Simulation summary

Cd2SSe (001) (Pmmn, orthorhombic), 7.8 Å film by HSE06 => ionization potential 5.46 eV
L21 MnCo2Si by r2SCAN => N(E) within ~0.4 eV of EF 0.314 states/eV per atom, spin polarization around the Fermi energy 64.47 %, maximum local spin moment 3.249 μ_B [measured: ordered moment 3.57 μB (Heusler, for Mn)]
BaYPt2P2 (P-3m1) by r2SCAN => unit-cell edge length a 4.147 angstrom, lattice constant c 8.683 angstrom, density 8.709 g cm⁻³, mean nearest-neighbor separation 2.671 angstrom, minimum interatomic distance 2.395 angstrom
U2SbN2 (P-3m1), (11-20) surface, 5.7 Å film by PBEsol => specific surface energy 1.41 J/m2
ScHfN2 (110) (P4/mmm, tetragonal), 11.2 Å film by LDA (remark: doubtful: it includes the strain energy of another functional's geometry) => specific surface energy 1.97 J/m2
TaV2Fe3 (P4/mmm), (101) surface, 10.7 Å film by PET-OMat-S (machine-learned potential) => specific surface energy 2.82 J/m2
V2CrCo (P4/mmm) by PBEsol => N(E) within ~0.4 eV of EF 1.014 states/eV per atom, spin polarization around the Fermi energy 16.40 %, maximum local spin moment 0.750 μ_B
TiCr3Te8 (R-3m), sheet, 2 layers by rev-vdW-DF2 => vacuum work function 5.20 eV
YPdGe2 (110) (P21/m, monoclinic), 8.6 Å film by r2SCAN => calculated bandgap 0.00 eV
Zn4Al, (10-11)-oriented slab, about 10 Å thick ({733} on the underlying cubic axes) by PBEsol (remark: doubtful) => N(E) within ~0.2 eV of EF 0.302 states/eV per atom
SnGe5Si2 (P3m1, trigonal) by PBEsol => N(E) within ~0.4 eV of EF 0.135 states/eV per atom
Ba2SrPt7B2 (C2/m, monoclinic), neutral Ba monovacancy (V_{Ba}), 36-atom cell, from the pure elements by r²SCAN+rVV10 (remark: doubtful: it includes the strain energy of another functional's geometry) => E_form 2.48 eV
HfAgZn, (10-10)-oriented slab, about 13 Å thick (on the ordered crystal's own axes), with Cu for the outermost Ag by HSE06 => calculated bandgap 0.00 eV
YRh4Ge2 (001) (P42/mnm, tetragonal), 7.7 Å film by HISS (remark: doubtful: it includes the strain energy of another functional's geometry) => specific surface energy 2.13 J/m2
Sn3AsTe2, (110)-oriented slab, about 12 Å thick (on the ordered crystal's own axes), with Hf for the outermost Sn by HSE06 => calculated smallest direct gap 0.199 eV
Ti4Rh4As3P (P-43m) by PET-OMAD-S (machine-learned potential) => formation energy -0.92 eV atom⁻¹
Sn2Si9C (P3m1, trigonal), neutral Si-on-Sn antisite defect (Si_{Sn}) (next to 3 C and 1 Si), 36-atom cell, from the pure elements by PET-MAD-S 1.6 (machine-learned potential) => E_form 0.30 eV
AlVO4 (Cmcm, orthorhombic) by r2SCAN => bulk modulus B 121 GPa
LaSbO4 (001) (C2/c, monoclinic), 6.1 Å film by PBEsol => ionization potential 5.65 eV
CdHgZnSe3 (010) (Cm, monoclinic), 6.3 Å film by PBEsol => electron affinity χ 4.24 eV
CrAl12 (001) (Im-3, cubic), 3.7 Å film by HSE06 => vacuum work function 3.94 eV
BaRu2Ge2 (100) (Fddd, orthorhombic), 7.9 Å film by AM05 => vacuum work function 3.15 eV
CaBi (P63/mmc) by r²SCAN+SOC => N(E) within ~0.2 eV of EF 0.311 states/eV per atom, average band velocity magnitude at EF 7.687 10⁵ m/s
Ge2SeTe (Cm), (010) surface, 6.1 Å film by r2SCAN => ionization potential 5.22 eV
In2Al2PAs3 (11-20) (P3m1, trigonal), 8.2 Å film by r2SCAN => ionization potential 5.50 eV
V4Pt5Au (P4/mmm) by HSE06 (remark: doubtful: it includes the strain energy of another functional's geometry) => formation energy -0.56 eV atom⁻¹
Mo3SnS6Se2 (P3m1, trigonal), Al at the Sn position (Al_{Sn}), 1 in 4 by rVV10 => N(E) within ~0.4 eV of EF 0.117 states/eV per atom
HfNi2Si2 (I4/mmm, tetragonal), Bi at the Ni position (Bi_{Ni}), 25% Bi by N12-SX => N(E) within ~0.4 eV of EF 0.329 states/eV per atom
MgCu2O4 (Imma) by LDA => N(E) within ~0.4 eV of EF 0.759 states/eV per atom, maximum local spin moment 0.000 μ_B
Hf3Se (010) (Cmcm, orthorhombic), 10.2 Å film by N12 => N(E) within ~0.2 eV of EF 1.127 states/eV per atom
PtFe5 (P-1) by HSE06 => total magnetic moment per atom 2.56 Bohr magnetons per atom
Ti6MoCu (100) (I4/mmm, tetragonal), 10.7 Å film by LDA => vacuum work function 4.21 eV